Calculated properties

Q: What does TPSS give for HfSi$_4$C$_3$Ge$_2$ (R3m, No. 160) (remark: doubtful: it includes the strain energy of another functional's geometry)?
A: The E$_{form}$ is 0.0 eV/atom.

Q: What does DFT (LDA) give for ordered PtS$_{1.25}$Se$_{0.75}$ (Cm, No. 8) (remark: doubtful: it includes the strain energy of another functional's geometry)?
A: The E$_{form}$ is -0.5 eV/atom.

Q: What does MACE-MPA-0 (machine-learned potential) give for Ag$_9$InSnBi (Amm2, No. 38)?
A: The E$_{form}$ is 0.0 eV/atom.

Task: estimate the DFT (LDA) result for Ni$_3$Ag$_3$Sn$_2$ (Pmm2, No. 25) (remark: doubtful: it includes the strain energy of another functional's geometry).
Answer: E$_{form}$ 0.1 eV/atom

Q: What does PET-OMAD-S (machine-learned potential) give for Cd$_2$Sn$_2$AsP$_3$ (Cm, No. 8)?
A: The E$_{form}$ is -0.1 eV/atom.

Q: What does DFT-PBEsol give for Ti$_3$NbCo$_8$ (P-4m2, No. 115)?
A: The E$_{form}$ is -0.3 eV/atom.

Q: What does PET-OMAD-S (machine-learned potential) give for Al$_3$Ga$_3$N$_4$P$_2$ (Amm2, No. 38) (remark: doubtful: it includes the strain energy of another functional's geometry)?
A: The E$_{form}$ is -0.3 eV/atom.

Task: estimate the LAK result for Pb2AlTaO6 (P4/mmm).
Answer: E$_{form}$ -2.6 eV/atom

Task: estimate the DFT-PBE result for Mg$_2$ZrGeO$_6$ (R3, No. 146).
Answer: E$_{form}$ -2.6 eV/atom

Task: estimate the DFT (LDA) result for Ge$_3$ZrHf$_2$O$_9$ (P4/mmm, No. 123).
Answer: E$_{form}$ -2.5 eV/atom

Task: estimate the PET-OMat-S (machine-learned potential) result for In$_7$P$_2$As$_5$ (R3m, No. 160).
Answer: E$_{form}$ -0.2 eV/atom

Task: estimate the revTPSS result for Ga$_2$Al$_3$P$_2$As$_3$ (Imm2, No. 44).
Answer: E$_{form}$ -0.4 eV/atom